Simulation summary

## tetragonal Cu2BeGeS4 in I-42m
r2SCAN results
ion-clamped dielectric constant (r²SCAN): 7.87